Simulation summary

compound; space group; functional; remark; result
HfGeO₄; I4₁/amd; HSE06; without LO-TO splitting; highest-frequency Γ mode without LO–TO splitting 930 cm-1
HfTi3; P6/mmm; r2SCAN+rVV10; -; volume 18.5 Å³ per atom
Pb₂Sn₂SbP₂(0001) slab; R3̄m; r2SCAN+rVV10; -; surface energy γ 0.35 J/m²
beta-Al₂Te₃; -; an optimally tuned hybrid (PBE-based); -; "tuned short-range exact-exchange mixing parameter 41.4 %; spread of the Wannier function used for tuning 3.11 Å²"